Relaxed structures from a DFT study of an N vacancy near the interface of SiO2 on the polar faces of GaN

They can include metastable forms and reference structures, such as a clean host or a free molecule. Learned potentials proposed many of the starting structures, and made any amorphous part.

A periodic cell (Ga158H12N149O146Si66, charge +1), relaxed in HSE06:
531
Lattice="11.0371 11.4701 0 -11.9201 11.4701 0 0.483 -0.349 25.1699" pbc="T T T"
N 2.26 8.861 0.314
N -9.169 8.858 0.442
N -3.011 7.215 0.507
Ga 4.089 9.414 0.512
N -3.478 18.708 0.497
N -6.88 11.124 0.616
N 4.608 11.222 0.586
N -2.096 4.19 0.705
N 3.22 5.748 0.705
N 0.127 6.5 0.71
N -6.062 8.017 0.697
N 5.413 7.973 0.683
N -2.541 15.675 0.707
N -5.679 16.366 0.748
N 5.807 16.353 0.748
N 2.783 17.214 0.725
N -0.325 17.964 0.725
N -0.755 9.579 0.834
N 7.705 10.363 0.844
N 1.453 11.935 0.831
N -1.208 21.044 0.839
N -1.166 1.191 0.916
N 1.008 3.478 0.851
N -3.751 10.362 0.854
N -10.023 11.942 0.853
N -1.61 12.676 0.911
N -4.723 13.409 0.907
N 6.759 13.397 0.918
N 0.569 14.95 0.859
N -7.809 14.203 0.971
N 3.663 14.2 0.972
Ga 1.89 7.077 1.245
Ga -7.4 9.357 1.225
Ga -3.464 5.442 1.263
Ga -1.221 7.75 1.254
Ga -4.275 8.555 1.328
Ga 7.177 8.558 1.341
Ga -10.442 10.099 1.321
Ga 1.043 10.101 1.311
Ga -3.913 16.921 1.262
Ga 1.44 18.545 1.27
Ga -1.664 19.218 1.262
Ga -2.494 2.442 1.448
Ga 2.761 4.003 1.436
Ga -0.352 4.755 1.359
Ga 4.982 6.201 1.393
Ga -5.157 11.594 1.393
Ga 6.319 11.594 1.427
Ga -8.195 12.362 1.363
Ga 3.262 12.375 1.381
Ga -2.945 13.92 1.443
Ga 2.321 15.48 1.443
Ga -0.797 16.223 1.37
Ga 4.558 17.68 1.377
Ga 0.567 1.71 1.502
Ga -2.019 10.904 1.497
Ga 9.455 10.895 1.503
Ga 0.12 13.184 1.496
Ga -6.042 14.667 1.532
Ga 5.435 14.664 1.532
N 1.94 7.101 3.233
N -1.215 7.787 3.24
N -7.385 9.325 3.223
N -1.688 19.257 3.247
N -0.322 4.746 3.316
N -3.417 5.504 3.252
N -6.491 6.26 3.315
N 4.976 6.305 3.328
N -4.282 8.543 3.279
N 7.144 8.555 3.289
N -10.458 10.078 3.282
N 1.085 10.062 3.271
N -5.16 11.601 3.35
N 3.252 12.326 3.348
N -8.239 12.372 3.338
N -0.775 16.202 3.324
N -3.869 16.985 3.252
N 1.453 18.522 3.251
N 0.582 1.687 3.421
N 2.767 3.998 3.367
N -2.038 10.85 3.418
N 9.406 10.85 3.422
N 6.281 11.568 3.368
N 0.151 13.148 3.415
N -2.967 13.921 3.392
N 8.505 13.911 3.396
N -6.054 14.685 3.442
N 5.425 14.661 3.441
N 2.33 15.442 3.374
Ga 0.138 6.548 3.901
Ga -2.965 7.269 3.936
Ga -6.061 8.056 3.923
Ga -9.129 8.822 3.933
Ga -0.709 9.543 3.945
Ga -0.327 18.002 3.907
Ga -3.43 18.742 3.946
Ga -1.189 1.176 4.03
Ga 1 3.485 3.997
Ga -2.099 4.252 3.962
Ga -5.161 5.004 3.982
Ga 3.215 5.784 3.957
Ga 5.374 8.094 3.986
Ga 2.44 8.847 3.966
Ga -3.831 10.322 3.97
Ga 7.635 10.319 3.994
Ga 4.532 11.031 4.023
Ga -6.93 11.086 3.963
Ga -10.007 11.855 3.969
Ga 1.472 11.85 3.976
Ga -1.628 12.65 4.025
Ga -4.729 13.384 4.012
Ga 6.742 13.375 4.023
Ga 3.648 14.147 4.015
Ga -7.837 14.162 4.006
Ga 0.558 14.95 3.999
Ga -2.549 15.724 3.965
Ga -5.607 16.49 3.989
Ga 2.774 17.245 3.951
Ga -1.179 21.019 3.951
N 0.999 3.467 5.925
N -2.104 4.25 5.909
N -5.171 5.004 5.925
N 3.229 5.769 5.897
N 0.137 6.53 5.869
N -2.966 7.28 5.895
N -6.049 8.052 5.892
N 5.426 8.055 5.938
N -9.127 8.831 5.891
N 2.362 8.834 5.917
N -0.718 9.561 5.893
N -3.837 10.326 5.921
N 7.636 10.325 5.939
N -6.93 11.093 5.922
N -10.024 11.855 5.918
N 1.455 11.853 5.922
N -4.745 13.392 5.944
N 0.555 14.935 5.926
N -2.552 15.723 5.912
N -5.617 16.481 5.93
N 2.787 17.235 5.893
N -0.317 17.997 5.875
N -3.419 18.754 5.903
N -1.173 21.03 5.9
N 4.547 11.09 5.965
N -1.631 12.639 5.967
N 9.846 12.636 5.971
N 6.733 13.385 5.951
N -7.843 14.17 5.951
N 3.637 14.162 5.957
Ga -0.327 4.738 6.528
Ga 1.909 7.039 6.516
Ga -1.203 7.795 6.534
Ga -2.059 10.822 6.541
Ga -2.98 13.928 6.536
Ga 8.502 13.928 6.539
Ga -0.773 16.206 6.531
Ga 1.465 18.512 6.503
Ga -1.649 19.265 6.539
Ga 0.598 1.676 6.567
Ga 2.75 3.997 6.559
Ga -3.422 5.513 6.59
Ga 4.982 6.267 6.591
Ga -4.287 8.549 6.566
Ga 7.196 8.551 6.594
Ga -7.364 9.313 6.57
Ga 4.115 9.312 6.62
Ga 1.017 10.086 6.587
Ga 9.42 10.822 6.553
Ga -5.161 11.601 6.564
Ga 6.323 11.604 6.59
Ga -8.267 12.366 6.554
Ga 3.205 12.37 6.575
Ga 0.153 13.147 6.569
Ga -6.061 14.69 6.556
Ga 5.418 14.691 6.561
Ga 2.308 15.469 6.557
Ga -3.867 16.984 6.598
Ga 4.544 17.745 6.569
Ga 0.576 21.554 6.574
N 1.93 7.045 8.438
N 1.485 18.515 8.429
N 0.608 1.669 8.52
N 2.718 4.011 8.496
N -0.336 4.717 8.468
N 4.989 6.271 8.546
N -1.213 7.798 8.485
N -4.279 8.555 8.527
N 7.199 8.557 8.549
N -7.35 9.314 8.542
N -2.04 10.809 8.488
N 9.435 10.81 8.498
N -5.153 11.607 8.517
N 6.325 11.608 8.537
N -8.276 12.372 8.502
N 3.201 12.371 8.517
N 0.167 13.137 8.521
N -2.997 13.925 8.46
N 8.481 13.925 8.463
N -6.075 14.7 8.5
N 5.404 14.699 8.503
N 2.276 15.48 8.494
N -0.78 16.185 8.471
N 4.548 17.742 8.529
N -1.658 19.268 8.49
N 0.575 21.562 8.547
N -3.445 5.509 8.55
N 4.129 9.314 8.577
N 1.018 10.092 8.556
N -3.888 16.98 8.557
Ga 0.158 6.52 9.002
Ga -1.651 12.642 9.01
Ga 9.829 12.644 9.014
Ga -0.283 17.989 9.001
Ga -2.105 4.222 9.126
Ga -6.931 11.132 9.117
Ga 4.548 11.136 9.141
Ga -4.755 13.417 9.124
Ga 6.725 13.421 9.135
Ga -7.87 14.198 9.06
Ga 3.608 14.201 9.065
Ga -2.547 15.69 9.129
Ga 1.893 20.265 9.137
Ga 0.976 3.46 9.185
Ga 3.214 5.77 9.186
Ga -2.966 7.283 9.193
Ga -6.016 8.025 9.199
Ga 5.465 8.021 9.224
Ga 2.331 8.793 9.155
Ga -0.731 9.542 9.207
Ga -3.803 10.34 9.159
Ga 7.678 10.341 9.179
Ga -10.012 11.865 9.224
Ga 1.465 11.866 9.237
Ga 0.533 14.93 9.186
Ga -5.655 16.452 9.247
Ga 5.823 16.457 9.239
Ga 2.773 17.243 9.172
Ga -3.405 18.752 9.206
Ga -1.17 21.012 9.209
N 0.222 6.521 10.866
N -1.686 12.653 10.884
N 9.792 12.654 10.888
N -7.933 14.229 10.942
N 3.545 14.23 10.944
N -0.222 17.989 10.865
N -2.122 4.207 11.061
N 3.226 5.765 11.105
N 2.373 8.799 11.097
N -3.736 10.368 11.104
N 7.743 10.37 11.121
N -6.944 11.151 11.097
N 4.534 11.151 11.115
N -4.796 13.426 11.069
N 6.683 13.429 11.079
N -2.566 15.676 11.065
N 2.784 17.237 11.094
N 1.933 20.272 11.083
N 0.895 3.43 11.203
N -2.97 7.269 11.168
N -5.994 8.052 11.214
N 5.485 8.05 11.236
N -0.689 9.485 11.242
N 0.453 14.899 11.204
N 5.774 16.428 11.249
N -3.41 18.741 11.178
N -1.128 20.956 11.244
N -9.99 11.877 11.277
N 1.488 11.877 11.286
N -5.704 16.425 11.255
Ga -7.349 9.341 11.461
Ga 4.128 9.341 11.476
Ga -0.377 4.844 11.602
Ga -0.819 16.313 11.604
Ga 0.435 1.573 11.694
Ga -1.133 7.595 11.666
Ga -1.941 10.908 11.669
Ga 9.542 10.909 11.676
Ga -5.12 11.629 11.687
Ga 6.359 11.633 11.702
Ga -8.172 12.517 11.725
Ga 3.305 12.521 11.74
Ga -0.01 13.043 11.699
Ga -2.999 13.883 11.653
Ga 8.482 13.887 11.659
Ga -6.2 14.587 11.719
Ga 5.276 14.592 11.719
Ga -1.571 19.065 11.669
Ga 2.714 3.995 11.786
Ga -3.46 5.449 11.766
Ga 1.892 6.998 11.786
Ga 2.272 15.47 11.781
Ga -3.901 16.92 11.77
Ga 1.452 18.472 11.775
Ga -4.209 8.621 11.873
Ga 7.272 8.621 11.89
Ga 1.093 10.033 11.919
Ga 0.655 21.504 11.915
Ga 4.912 6.265 11.967
Ga 4.469 17.742 11.952
O -0.858 6.046 13.05
O -1.296 17.511 13.056
O -0.961 11.806 13.17
O 10.519 11.804 13.174
O -7.035 13.527 13.198
O 4.426 13.518 13.199
H 2.719 3.925 13.315
H 1.667 6.929 13.298
H 2.28 15.402 13.309
H 1.228 18.411 13.287
O -5.277 11.309 13.425
O 6.205 11.32 13.441
O -2.976 13.462 13.414
O 8.508 13.465 13.42
O -3.292 5.293 13.553
O -3.74 16.788 13.559
O -4.078 8.947 13.663
O 7.401 8.954 13.678
O -10.004 9.773 13.659
O 1.473 9.754 13.659
O 4.784 6.378 13.791
O 4.335 17.872 13.774
Si -1.877 5.576 14.241
Si -2.097 12.4 14.238
Si 9.387 12.404 14.244
Si -2.321 17.05 14.245
Si -4.407 10.363 14.383
Si 7.075 10.371 14.397
O -2.981 11.123 14.721
O 8.501 11.13 14.735
Si -6.964 13.89 14.805
Si 4.497 13.89 14.803
O 3.143 8.057 14.934
Si -9.103 9.497 14.948
Si 2.376 9.477 14.947
O -5.866 15.099 14.892
O 5.597 15.098 14.873
O 2.683 19.537 14.932
O -1.326 4.254 14.961
O -7.926 10.624 14.96
O 3.544 10.614 14.959
O -1.795 15.717 14.964
Si 3.924 6.657 15.129
Si 3.468 18.138 15.11
O 2.817 5.468 15.326
O -1.876 6.82 15.274
O -8.419 14.37 15.317
O 3.047 14.376 15.321
O 2.362 16.944 15.287
O -2.3 18.289 15.286
O -0.893 1.682 15.456
O -1.346 13.147 15.456
O 0.978 3.495 15.703
O -5.37 10.244 15.693
O 6.106 10.251 15.704
O -6.499 12.661 15.728
O 4.96 12.661 15.73
O 0.522 14.967 15.662
Si -0.589 3.203 15.936
Si 2.493 4.005 15.932
Si -1.04 14.669 15.928
Si 2.031 15.49 15.906
O -4.13 5.831 16.023
Si -6.737 11.073 15.969
Si 4.732 11.071 15.966
O -4.546 17.292 16.049
Si -5.144 15.768 16.182
Si 6.318 15.775 16.16
O 1.507 9.562 16.291
O 1.079 21.072 16.301
Si -2.982 6.93 16.433
O -6.715 6.762 16.525
O 4.785 6.761 16.543
Si -3.401 18.398 16.45
O -3.319 8.504 16.66
O 8.185 8.504 16.674
O -4.022 14.748 16.721
O 7.449 14.763 16.695
O -1.015 9.852 16.832
O -1.433 21.336 16.851
O -6.293 15.897 17.32
O 5.168 15.899 17.298
O -1.146 3.339 17.468
O 2.651 4.082 17.515
Si -2.486 9.636 17.481
Si 0.453 9.571 17.482
Si 9.015 9.641 17.49
O -7.227 10.798 17.483
O 4.231 10.795 17.478
O -1.574 14.806 17.469
O 2.156 15.598 17.489
Si 0.039 21.072 17.504
O -3.393 10.96 17.683
O 8.097 10.958 17.682
Si 4.81 17.39 17.843
Si 5.269 5.918 17.863
O -2.388 6.451 17.858
O -2.807 17.927 17.878
Si -2.676 3.195 18.038
Si -3.098 14.657 18.056
O 0.485 8.14 18.264
O 0.089 19.645 18.29
O -10.601 10.802 18.536
O 0.86 10.774 18.507
O -4.899 6.415 18.678
O 6.6 6.409 18.703
O -3.339 13.273 18.834
O 8.105 13.281 18.811
Si 2.745 4.846 18.913
O 4.058 5.804 18.922
Si 2.281 16.335 18.897
O 3.603 17.276 18.906
O -2.115 9.189 18.999
O 9.384 9.206 19.013
Si -7.045 11.289 19.013
Si 4.426 11.275 19.007
Si -3.921 11.777 18.994
Si 7.554 11.779 18.982
O -3.141 4.348 19.087
Si -3.368 5.955 19.051
O -3.555 15.817 19.103
Si -3.785 17.423 19.069
O 1.445 5.776 19.168
O 5.966 11.719 19.151
O -5.509 11.753 19.156
O 0.997 17.271 19.196
O -7.941 12.619 19.262
O 3.536 12.606 19.275
Si 0.957 7.269 19.547
Si 0.55 18.776 19.578
O 2.427 15.11 19.919
O 2.892 3.646 19.965
O -7.458 10.049 20
O 4.013 10.024 19.986
Si 0.719 11.318 20.029
Si -10.732 11.324 20.068
O 2.236 8.027 20.18
O 1.837 19.503 20.226
O 1.654 1.385 20.305
Si -2.064 10.089 20.349
O -3.348 11.059 20.336
O 8.143 11.087 20.332
O 1.179 12.853 20.25
Si -8.79 13.558 20.282
Si 2.653 13.558 20.25
O -2.903 6.609 20.444
Si 9.427 10.117 20.355
O -0.807 11.092 20.479
O 10.69 11.106 20.507
O -3.314 18.082 20.463
O -0.27 7.104 20.614
O -0.688 18.638 20.639
Si -8.607 9.363 20.929
Si 2.831 9.35 20.879
O -9.809 10.435 21.045
O 1.658 10.447 21.008
Si -1.725 7.345 21.274
Si -2.149 18.854 21.28
O -2.003 8.931 21.46
O -2.472 20.432 21.473
O -7.931 13.65 21.646
O 3.473 13.676 21.64
O 4.905 11.543 22.277
O 3.178 8.891 22.414
O -6.581 11.49 22.354
O -8.231 8.914 22.454
O -1.836 6.741 22.803
Si -7.08 12.939 22.798
Si 4.353 12.972 22.765
O -2.241 18.28 22.825
O -5.741 8.956 23.428
O 4.909 4.411 23.533
O -0.423 4.581 23.549
O 2.325 5.082 23.548
O 1.015 7.661 23.462
O 4.48 15.934 23.516
O -0.872 16.094 23.546
O 0.695 19.124 23.527
O -1.687 2.208 23.638
O -3.119 4.375 23.634
O 6.994 6.588 23.55
O -5.848 13.683 23.558
O -2.147 13.725 23.625
O 5.577 13.692 23.559
O 1.893 16.514 23.576
O 1.126 1.177 23.747
O -4.492 6.563 23.667
O 4.335 6.858 23.738
Si 2.172 8.723 23.688
Ga 5.671 10.873 23.733
O 7.417 11.234 23.742
O -3.562 15.913 23.658
O -3.145 8.644 23.831
O 8.193 8.65 23.81
O 5.454 9.044 23.793
O 1.591 10.236 23.814
Ga -5.869 10.696 23.792
O -1.564 10.665 23.845
O -4.127 11.224 23.825
O 0.668 12.7 23.759
O 3.848 18.376 23.811
Si 1.868 20.171 23.777
Ga 0.743 5.901 23.912
Si -2.942 7.061 23.935
O -9.798 10.206 23.877
O 9.939 10.609 23.869
O -8.22 12.532 23.948
O 3.249 12.492 23.915
Ga 0.333 17.376 23.932
Si -3.382 18.544 23.926
Ga -5.313 15.434 23.967
Ga 6.16 15.465 23.967
Ga -0.611 0.871 24.112
Si -1.687 3.75 24.051
Si 3.782 5.36 24.079
Si 5.768 7.499 24.075
Si -5.732 7.555 24.099
Ga -1.079 12.382 24.105
Si -2.13 15.261 24.054
Si 3.342 16.853 24.099
Si 1.854 11.768 24.243
Si -3.026 10.173 24.256
Si 8.462 10.16 24.256
Si -9.589 11.753 24.265
H 1.498 3.066 24.999
H -0.338 9.358 24.99
H 1.061 14.548 25.007
H -0.776 20.819 24.994
H -4.27 13.019 25.053
H 7.226 13.018 25.065
H -7.258 13.866 25.126
H 4.222 13.852 25.127
